DFT results

compound, functional, remark, Allen-Feldman thermal conductivity (100 K) [W/(m K)], Allen-Feldman thermal conductivity (150 K) [W/(m K)], Allen-Feldman thermal conductivity (200 K) [W/(m K)], Allen-Feldman thermal conductivity (250 K) [W/(m K)], Allen-Feldman thermal conductivity (400 K) [W/(m K)], Allen-Feldman thermal conductivity (500 K) [W/(m K)]
"amorphous hafnium silicon strontium oxide (Si/(Hf+Si+Sr) = 0.35, Sr/(Hf+Si+Sr) = 0.08)", r2SCAN+rVV10, a learned potential made the glass; this method failed its lab check; its conductivities tend to be low, 0.335, 0.451, 0.537, 0.600, 0.710, 0.747